* CoPt<sub>2</sub>Ni [Cmmm], +2% biaxial strain in (010), no Poisson relaxation: GGA-PBEsol magnetic moment 0.89 μB/atom
* CrFeCoAg [F-43m]: LDA magnetic moment 1.24 μB/atom
* FeSi [F-43m]: AM05 magnetic moment 0.47 μB/atom; vs experiment: FeSi (phase not stated): saturation moment per atom 0.1 μB (5 K, disordered alloy, per Fe atom, magnetisation measurements)
* MnS<sub>2</sub> (manganese disulfide) [Fd-3m]: SCAN magnetic moment 0.99 μB/atom
* VNbSe<sub>4</sub> [Cmmm], -1% (001) biaxial strain: MS2 magnetic moment 0.27 μB/atom
* FePtPdNi [Pmmm], +2% [010] uniaxial strain, lateral dimensions fixed: WC magnetic moment 1.16 μB/atom
* Al<sub>2</sub>Mo [Fm-3m], fixed Al<sub>2</sub>Cu cell: rSCAN (remark: doubtful) magnetic moment 0.38 μB/atom
* Co5Pd3 [C2/m]: vdW-DF-cx magnetic moment 1.21 μB/atom
* FeCo<sub>2</sub>NiB<sub>2</sub> [Fmm2], -3% biaxial strain in (100), no Poisson relaxation: GGA-PBE magnetic moment 0.59 μB/atom
* MnFeGe [P6<sub>3</sub>/mmc], -1% (0001) biaxial strain: LDA magnetic moment 0.83 μB/atom
* FePt<sub>2</sub>Cu [Pmmm], +1% strain applied along the [010] axis: GGA-PBEsol magnetic moment 0.00 μB/atom
* MnSe (manganese(II) selenide) [R-3m], +2% (0001) biaxial strain: GGA-PBE magnetic moment 0.00 μB/atom